crystal; theory; remark; result
Ta₂N (0001) deposited on hexagonal BN (0001); r2SCAN+rVV10 with HSE06 band edges; this method failed a lab check: a barrier's change between two metals on one substrate; "electron Schottky barrier 2.61 eV; hole Schottky barrier 2.90 eV"
GaN–amorphous B₀.₉Ti₀.₁O₁.₅₅ interface; r2SCAN with hybrid band edges; "a learned potential made the glass; this method failed a lab check: barrier for electrons"; electron tunneling barrier 2.946 eV
NiB (111) deposited on GaP (110); r2SCAN+rVV10 with HSE06 band edges; this method failed a lab check: a barrier's change between two metals on one substrate; "electron Schottky barrier 1.14 eV; hole Schottky barrier 1.08 eV"
PdGe (011) deposited on K₂MgH₄ (001); r2SCAN+rVV10 with HSE06 band edges; this method failed a lab check: a barrier's change between two metals on one substrate; "electron Schottky barrier 2.70 eV; hole Schottky barrier 1.90 eV"